According to r²SCAN on r²SCAN+rVV10 geometries, the adsorbed product of the step MoCl4* → MoCl3* + Cl* (earlier: MoCl5 dissociates at its bond to Cl) on clean (111) surface of iridium (adsorption density 0.98 nm⁻²) (remark: the product may have lower forms) has a work function of the adsorbate-covered surface of 5.76 eV. At the r²SCAN on r²SCAN+rVV10 geometries level, reacted RuCp2 (split into C5H5Ru (on Rh) and C5H5 (on Rh)) on clean (111) surface of rhodium (adsorption density 1.01 nm⁻²) (remark: other products may be lower) shows a work function of the adsorbate-covered surface of 3.88 eV. According to r²SCAN on r²SCAN+rVV10 geometries, intact adsorbed trimethyl(pyrrolidino)silane on clean (110) surface of tungsten (adsorption density 0.88 nm⁻²) has a work function of the adsorbate-covered surface of 3.38 eV. At the r²SCAN on r²SCAN+rVV10 geometries level, intact adsorbed C2H4 on clean (0001) surface of cobalt (adsorption density 1.19 nm⁻²) shows a work function of the adsorbate-covered surface of 4.31 eV. At the r²SCAN on r²SCAN+rVV10 geometries level, intact adsorbed WCl5 on bare cubic TaN(100), distorted (coverage 0.65 per nm²) (remark: the thin slab distorts; the surface is metastable, as it has a lower form) shows a work function of the adsorbate-covered surface of 4.68 eV. At the r²SCAN on r²SCAN+rVV10 geometries level, the adsorbed product of the step AlMe3 → AlMe2* + Me* on bare Au(111) (coverage 0.86 per nm²) (remark: the real surface's full reconstruction is left out; the product may have lower forms) shows a work function of the adsorbate-covered surface of 4.89 eV. At the r²SCAN on r²SCAN+rVV10 geometries level, the adsorbed product of the step AlMe2* → AlMe* + Me* (earlier: AlMe3 monomer dissociates at its bond to Me) on clean (111) surface of aluminum (adsorption density 0.91 nm⁻²) (remark: the product may have lower forms) shows a work function of the adsorbate-covered surface of 4.11 eV. At the r²SCAN on r²SCAN+rVV10 geometries level, adsorbed atomic Br on bare, unpassivated (100) TiN (adsorption density 0.86 nm⁻²) shows a work function of the adsorbate-covered surface of 3.76 eV. According to r²SCAN on r²SCAN+rVV10 geometries, intact adsorbed WOCl4 on bare, unpassivated (110) NiAl (adsorption density 1.08 nm⁻²) (remark: partly dissociated, with a bond stretched by over 18%) has a work function of the adsorbate-covered surface of 5.53 eV.